Simulation summary

Within r2SCAN meta-GGA, orthorhombic ZnSiN2 in Pna2_1 is found to have a r2SCAN-BTE κl ∥ a at 300 K of 50.73 W/(m K), a b-axis κl at T = 300 K obtained by solving the BTE with the r²SCAN functional of 52.18 W/(m K), a lattice thermal conductivity along the c axis at 300 K (BTE, r2SCAN) of 60.24 W/(m K), a r2SCAN BTE mean free path Λ50 at 50% thermal conductivity accumulation at 300 K of 701.4 nm, an isotopically pure average lattice thermal conductivity at 300 K (r2SCAN, BTE) of 56.23 W/(m K) and a relative weight of four-phonon processes in the scattering of heat-conducting phonons at 300 K (r2SCAN Boltzmann transport) of 3.6 %.
Within r2SCAN meta-GGA, ThGe2 in Cmcm is found to have a principal plasma energy ratio ħω_p,mid/ħω_p,max of 0.89, a fraction of incident solar radiation absorbed by a flat surface of 43 %, a T_vis (daylight, 10 nm thick film) of 24.7 %, a plasmonic quality factor −ε1/ε2 at 555 nm of 0.00, a 555 nm reflectivity of 52 % and a variation of reflectance R with polarisation at 555 nm of 12 points.
RaTeO4 in Pbcn was studied in G0W0 from r2SCAN (with r2SCAN's spin-orbit coupling added), where its calculated lowest direct G₀W₀ quasiparticle gap including SOC equals 4.89 eV and its calculated ΔEg (direct minus fundamental, SOC-corrected G0W0) equals 0.00 eV.
Within r2SCAN+U, CuTi2O10P2 in P2_1/c is found to have an average volume per atom of 11.8 Å^3/atom.
GaSc2C MAX phase was studied in r2SCAN meta-GGA, where its root-mean-square band velocity at EF equals 3.79 10⁵ m/s, its a-axis plasma frequency equals 4.49 eV, its plasma frequency along the b axis equals 4.49 eV and its Drude plasma frequency for E ∥ c equals 0.67 eV.
hafnium titanium nitride (HfTiN2) in R-3m was studied in G0W0 from r2SCAN, where its hot-electron lifetime at 2 eV (G0W0) equals 3.4 fs, its G0W0 electron inelastic mean free path at 2 eV equals 1.2 nm, its G0W0 electron inelastic mean free path at 5 eV equals 0.6 nm, its inelastic lifetime τ of 2 eV holes in the G0W0 approximation equals 4.2 fs and its hole IMFP at 2 eV (G0W0) equals 3.6 nm.
The (10-10) surface of Tb7Cu3Te12 in P31m was studied in r2SCAN meta-GGA, where its surface energy equals 0.50 J m⁻².
Within r2SCAN meta-GGA, Sc3SbSe2 in P-3m1 is found to have a volumetric mass density of 5.22 g/cm³, a formation energy ΔEcp relative to the most competing phases of 39 meV atom⁻¹, a cohesion energy of 4.85 eV/atom and an electronic DOS g(EF) of 0.51 per eV per atom.